Simulation summary

Crystal  System  Method  Remark  Result
isolated system of one neutral tantalum atom and one neutral mercury atom  most stable electronic state found, E = 0 for the dissociated atoms  scalar-relativistic Hartree-Fock  not checked against measurements  interaction energy (0.45 Å apart) 7705.3 eV; interaction energy (0.5 Å apart) 5401.2 eV; interaction energy (0.6 Å apart) 2749.8 eV; interaction energy (0.7 Å apart) 1517.7 eV; interaction energy (0.8 Å apart) 876.6 eV; interaction energy (0.9 Å apart) 523.8 eV
isolated system of one neutral osmium atom and one neutral iridium atom  most stable electronic state found, E = 0 for the dissociated atoms  scalar-relativistic LDA  not checked against measurements  interaction energy (1 Å apart) 295.3 eV